Computed values

TaWNiAl5 [Pmm2] by HSE06 hybrid DFT → volume 15 Å³ per atom
tetragonal Ba2InBiO6 [P4/mmm, #123], ordering with P4/mmm symmetry, 33% of pairs unlike by DFT (PBEsol) → volume 15 Å³ per atom
In2AlP2As [P3m1] by GFN1-xTB (tight binding) → volume 25 Å³ per atom
monoclinic ordered CaAuGa1.5Al0.5 [Cm, #8], [100] axis strained uniaxially by +1.2% by r2SCAN meta-GGA → volume 20 Å³ per atom